Computed values

[DD-PBE0 on HSE06 geometries] wurtzite ZnO (space group P63mc), Ag on Zn's site next to Na on Zn's site, charge -1, spin 1/2, about Cs symmetry, nucleus: Zn with 4 O at 1.92 to 1.97 Å, 3.27 Å from the atom with the most spin, mean of 2 alike (remark: sensitive to the k-mesh): quadrupole coupling eQVzz/h of ⁶⁷Zn = -6.81 MHz, net spin on the atom (in its Voronoi cell) = 0.003 electrons
[DD-PBE0 on HSE06 geometries] alpha-aluminum oxide (space group R-3c), Zn-F pair (Zn_Al–F_O), charge -1, spin 1/2, about C1 symmetry, nucleus: Zn with 3 O at 1.93 to 2.24 Å and 1 F at 2.06 Å, part of the defect and with the most spin (remark: this charge is never the stable one): quadrupole coupling eQVzz/h of ⁶⁷Zn = 19.6 MHz, net spin on the atom (in its Voronoi cell) = 0.227 electrons
[HSE06] wurtzite aluminum nitride (space group P6_3mc), Zn-Zn pair (Zn_Al–Zn_Al), charge +1, spin 3/2, about Cs symmetry, nucleus: Zn with 4 N at 1.93 to 2.17 Å, part of the defect, 2.17 Å from the atom with the most spin, mean of 2 alike: quadrupole coupling eQVzz/h of ⁶⁷Zn = 39.4 MHz, field-gradient asymmetry η = 0.89, net spin on the atom (in its Voronoi cell) = 0.088 electrons, net s spin on the atom (in its PAW sphere) = -0.024 electrons, net p spin on the atom (in its PAW sphere) = 0.040 electrons, net d spin on the atom (in its PAW sphere) = 0.085 electrons